| Crystal | System | Theory | Remark | Cl 2p3/2 BE shift (reference: Cl attached to Si in SiHCl3 vapor) [eV] | Final-state effect on the Cl 2p3/2 core-electron binding energy shift from Cl bonded to Si in gaseous SiHCl3 [eV] |
|---|---|---|---|---|---|
| hydroxylated hexagonal La2O3(0001) surface at a coverage of 10.0 OH nm⁻² | Cl atom (bonded to 3 La of the surface; accepting an H bond from O) of reacted SiHCl3 (split into Cl2HSi (on O) and Cl (on La)), adsorption density 0.83 nm⁻² | r2SCAN ΔSCF on r2SCAN+rVV10 geometries | not checked against measurements; one of several forms of this termination; the surface is metastable, as it has a lower form; other products may be lower; a little less sure, as it converged slowly | -4.93 | -1.67 |